Simulation summary

A Hf dopant on a Zr site in ZrTiSi$_{2}$ (Pmc2$_{1}$, orthorhombic) (25% Hf) was studied in rSCAN, where its electronic density of states near the Fermi level (within about 0.4 eV) equals 0.341 states/eV per atom.
Within DFT (PBE), Ga$_{2}$AlAs$_{2}$Sb (I$\bar{4}$m2, tetragonal) is found to have a single-crystal elastic constant C33 of 89.02 GPa and a single-crystal elastic constant C44 of 43.68 GPa.
In the lab, Ta2O5 (phase not stated) shows a formation enthalpy of -489 kcal/mol, or -3.029 eV/atom (298 K). Ta$_{2}$O$_{5}$ (Cmmm, orthorhombic) was studied in r2SCAN meta-GGA (remark: doubtful: it includes the strain energy of another functional's geometry), where its enthalpy of formation equals -3.10 eV per atom.
TaSiC$_{2}$ (P6$_{3}$mc, hexagonal) was studied in PET-MAD-S 1.6 (machine-learned potential), where its single-crystal elastic constant C44 equals 75.05 GPa.
A Sb dopant on a Mo site in 2H-MoSe$_{2}$ (P6$_{3}$/mmc, hexagonal) (1 in 8) was studied in HSE06 hybrid DFT, where its calculated energy gap between occupied and unoccupied states equals 0.000 eV, its total spin moment m$_{s}$ of the cell equals 1 μB and its largest local magnetic moment (spin contribution) equals 0.287 μB.
HfTiN2 (P4/mmm) was studied in DFT (PBEsol), where its electronic density of states near the Fermi level (within about 0.4 eV) equals 0.389 states/eV per atom.
Within PBEsol+D3, the (010) surface of CaPbF4 (P21/m) (3.8 Å film) (remark: doubtful: it includes the strain energy of another functional's geometry) is found to have a surface energy σ of 0.50 J m-2.
GaAlO$_{3}$ (Cc, monoclinic) was studied in DFT (PBEsol), where its atomic volume equals 13.9 Å^3/atom.